Calculated properties

Sr2AuZn4Sn3 (P-4m2), neutral Sr vacancy, 30-atom cell, from the pure elements by HSE06 (remark: doubtful: it includes the strain energy of another functional's geometry) => E_f 2.98 eV
In12ScSr3 (P4/mmm), neutral Sr vacancy (site 1 of 2), 32 atoms/cell by PBEsol => density of states N(E) averaged over approximately EF ± 0.4 eV 0.523 states/eV per atom